formula, space group, functional, Cr quadrupolar coupling magnitude [MHz], Cr NQR frequency ν_NQR (highest line) [MHz], tellurium electric field gradient (Vzz) [×10²¹ V/m²], quadrupole asymmetry parameter for tellurium
Cs₂CrTe₃O₁₂, "R3̄m, rhombohedral", r2SCAN meta-GGA, 26.4, 14.1, -22.0, 0.15